We ran r2SCAN on AcAuGa6 (P4/mmm) and found that its free-carrier plasma frequency is 4.62 eV, its v_F,rms is 8.85 ×10⁵ m/s, its figure of merit ρ_0λ is 21.7 ×10⁻¹⁶ Ω m², its smallest principal plasma frequency is 3.34 eV, its maximum plasma energy ħω_p is 5.14 eV and its ρλ product along the best axis is 18.0 ×10⁻¹⁶ Ω m².

When BaNi2Ge2 (Pnma) is calculated with r2SCAN, the stiffness coefficient c11 is 155 GPa, the stiffness coefficient c12 is 43.3 GPa, the stiffness coefficient c13 is 32.5 GPa, the stiffness coefficient c22 is 78.4 GPa, the stiffness coefficient c23 is 31.4 GPa and the stiffness coefficient c33 is 168 GPa.